Calculated properties

VCo3Te4 in P-43m was studied in DFT-PBEsol, where its calculated electronic band gap equals 0.0 eV.
Within hybrid DFT (HSE06), stannite-type ZnCu₂GeSe₄ is found to have a calculated electronic band gap of 0.9 eV. Experiment gives ZnCu2GeSe4 (tetragonal) a band gap of 1.63 eV.
NbTiP₂ in P3̄m1 was studied in PBEsol+SOC, where its calculated electronic band gap equals 0.0 eV.
Within DFT (r2SCAN), Zn₃CdS₃Te in Cm is found to have a calculated electronic band gap of 0.7 eV.